Calculated properties

Compound	System	Method	Remark	Result
bare W(110) surface	reaction SiH2(NEt2)2 → SiH2(NEt2)* + NEt2* (SiH2(NEt2)2 = bis(diethylamino)silane) at a full inhibitor layer of aniline (bound by aniline → C6H6N* + ½ H2; 2.7 per nm²), 1.48 nm² surface unit cell	rev-vdW-DF2//r2SCAN+rVV10	not checked against measurements; the inhibitors move aside, over an unknown barrier	ΔE‡ relative to the separated reactants 1.79 eV; surface reaction barrier starting from the adsorbed state 2.55 eV; transition-state energy difference between the inhibited and uninhibited surfaces (inhibited − uninhibited, each at its best site) 4.92 eV; ΔE, separated reactants → adsorbed products 1.30 eV
a-HfO2 with an OH site density of 6.7 sites/nm²	reaction O-H* + Hf(NMe2)4 → O-Hf(NMe2)3* + HNMe2 (Hf(NMe2)4 = tetrakis(dimethylamido)hafnium) at a full inhibitor layer of (3-aminopropyl)triethoxysilane (bound by APTES + H* → SiC7H18NO2* + C2H6O; 1.7 per nm²), less one molecule per cell,, 1.19 nm² surface unit cell	ωB97M-V//r2SCAN+rVV10	not checked against measurements; one patch of a glass that a learned potential made; the reference layer relaxed to a lower form	ΔE‡ relative to the separated reactants -1.18 eV; surface reaction barrier starting from the adsorbed state 0.40 eV; transition-state energy difference between the inhibited and uninhibited surfaces (inhibited − uninhibited, each at its best site) 0.95 eV; ΔE, separated reactants → adsorbed products -2.21 eV; ΔE_rxn (separated reactants → separated products) -1.52 eV
bare Cu(111) surface	reaction [C6H6N]* + RuCpEt(CO)2 → Et* + [C6H6N]Ru(C5H5)(CO)2 (RuCpEt(CO)2 = dicarbonyl(cyclopentadienyl)(ethyl)ruthenium) at a full inhibitor layer of aniline (bound by aniline → C6H6N* + ½ H2; 5.4 per nm²), less one molecule per cell,, 1.48 nm² surface unit cell	optB88-vdW//r2SCAN+rVV10	not checked against measurements; a lower path may exist; a surface atom is drawn up, over an unknown barrier; from a constrained structure, not a true saddle	ΔE‡ relative to the separated reactants 3.11 eV; surface reaction barrier starting from the adsorbed state 3.85 eV
bare TiN(100)	reaction Mo(CO)6 → Mo(CO)5* + CO* at a full inhibitor layer of 1-octanethiol (bound by OctSH → C8H17S* + ½ H2; 5.6 per nm²), 1.78 nm² cell	rev-vdW-DF2//r2SCAN+rVV10	not checked against measurements; from a constrained structure, not a true saddle; other bonds change too	ΔE‡ relative to the separated reactants 8.73 eV; surface reaction barrier starting from the adsorbed state 8.99 eV; transition-state energy difference between the inhibited and uninhibited surfaces (inhibited − uninhibited, each at its best site) 9.30 eV
bare Ru(0001) surface	reaction MoO2Cl2 → MoOCl2* + O* at a full inhibitor layer of butylphosphonic acid (bound by BuPO3H2 → PC4H10O3* + ½ H2; 5.7 per nm²), 1.57 nm² surface unit cell	r2SCAN+rVV10	not checked against measurements; a higher saddle may lie on the way; an inhibitor lifts off the surface, over an unknown barrier; includes a rearrangement of the surface; other bonds change too; the inhibitors move aside, over an unknown barrier; the reference layer relaxed to a lower form; the top may be a constrained point on the way into the layer	ΔE‡ relative to the separated reactants 1.60 eV; transition-state energy difference between the inhibited and uninhibited surfaces (inhibited − uninhibited, each at its best site) 4.66 eV
native oxide of Co metal (wurtzite CoO(0001) model, 5.7 bridging OH groups per nm²)	reaction O-[C4H12NSi]* + Hf(NMe2)4 → O-Hf(NMe2)3* + [C4H12NSi]NMe2 (Hf(NMe2)4 = tetrakis(dimethylamido)hafnium) at a full inhibitor layer of bis(dimethylamino)dimethylsilane (bound by SiMe2(NMe2)2 + H* → SiC4H12N* + C2H7N; 2.8 per nm²), 1.40 nm² surface unit cell	rev-vdW-DF2//r2SCAN+rVV10	not checked against measurements; from a constrained structure, not a true saddle; other bonds change too; this method nearly closes the oxide's gap	ΔE‡ relative to the separated reactants 4.03 eV; surface reaction barrier starting from the adsorbed state 4.61 eV
a-Al2O3 with an OH site density of 7.2 sites/nm²	reaction O-H* + GaCl3 → O-GaCl2* + HCl at a full inhibitor layer of aniline (bound by aniline + OH* → C6H6N* + H2O; 4.5 per nm²), 1.11 nm² surface unit cell	r2SCAN+rVV10	not checked against measurements; one patch of a glass that a learned potential made; the slab has a lower form; the top may be a constrained point on the way into the layer	ΔE‡ relative to the separated reactants 0.89 eV; transition-state energy difference between the inhibited and uninhibited surfaces (inhibited − uninhibited, each at its best site) 1.86 eV
bare Pt(111) surface	reaction Hf(NMe2)4 → Hf(NMe2)3* + NMe2* (Hf(NMe2)4 = tetrakis(dimethylamido)hafnium) at a full inhibitor layer of butanal (bound by butanal → C4H7O* + ½ H2; 5.4 per nm²), 1.67 nm² surface unit cell	optB88-vdW//r2SCAN+rVV10	not checked against measurements; from a constrained structure, not a true saddle; the reference layer relaxed to a lower form	ΔE‡ relative to the separated reactants 3.29 eV; surface reaction barrier starting from the adsorbed state 4.10 eV; transition-state energy difference between the inhibited and uninhibited surfaces (inhibited − uninhibited, each at its best site) 5.95 eV
bare CoSi2(111) slab with a Si-Co-Si top trilayer	reaction [C4H9S]* + Hf(NMe2)4 → NMe2* + [C4H9S]Hf(NMe2)3 (Hf(NMe2)4 = tetrakis(dimethylamido)hafnium) at a full inhibitor layer of butanethiol (bound by BuSH → C4H9S* + H*; 3.6 per nm²), less one molecule per cell,, 1.10 nm² surface unit cell	r2SCAN+rVV10	not checked against measurements	ΔE‡ relative to the separated reactants 0.21 eV; surface reaction barrier starting from the adsorbed state 1.28 eV; ΔE, separated reactants → adsorbed products 0.16 eV; ΔE_rxn (separated reactants → separated products) 0.39 eV
bare Co(0001) surface	reaction Mo(PhEt)2 → C16H19Mo* + H* (by C-H scission; Mo(PhEt)2 = bis(ethylbenzene)molybdenum), 1.47 nm² surface unit cell	rev-vdW-DF2//r2SCAN+rVV10	r2SCAN+rVV10 missed its lab check on barriers; a higher saddle may lie on the way; a lower path may exist; a structure isn't fully relaxed	ΔE‡ relative to the separated reactants -1.22 eV
a-SiO2 with an OH site density of 4.1 sites/nm²	reaction O-H* + CoCp(CO)2 → O-Co(CO)2* + CpH (CoCp(CO)2 = dicarbonyl(cyclopentadienyl)cobalt) at a full inhibitor layer of (dimethylamino)trimethylsilane (bound by SiMe3(NMe2) + H* → SiC3H9* + C2H7N; 2.8 per nm²), less one molecule per cell,, 1.45 nm² surface unit cell	optB88-vdW//r2SCAN+rVV10	not checked against measurements; one patch of a glass that a learned potential made; the slab has a lower form	ΔE‡ relative to the separated reactants 1.34 eV; surface reaction barrier starting from the adsorbed state 2.18 eV; transition-state energy difference between the inhibited and uninhibited surfaces (inhibited − uninhibited, each at its best site) 0.54 eV; ΔE, separated reactants → adsorbed products 0.51 eV; ΔE_rxn (separated reactants → separated products) 1.53 eV
bare Mo(110) surface	reaction C4H10N* + H2 → BuNH2 + H* at a full inhibitor layer of butylamine (bound by BuNH2 → C4H10N* + ½ H2; 5.9 per nm²), 1.54 nm² surface unit cell	optB88-vdW//r2SCAN+rVV10	r2SCAN+rVV10 missed its lab check on layers' densities and losses; a barrierless path may exist; a higher saddle may lie on the way	ΔE‡ relative to the separated reactants 0.44 eV; largest step barrier relative to a minimum on the path 1.58 eV